Computed values

## CdZnSe2 [Pmn21], (100) surface, 6.2 Å film
DFT-PBEsol results
surface energy: 0.34 J m⁻²

## YNiAl$_2$ [No. 65], (1 0 0) face, 8.3 Å thick film
MACE-MPA-0 (machine-learned potential) results
surface energy: 1.35 J m⁻²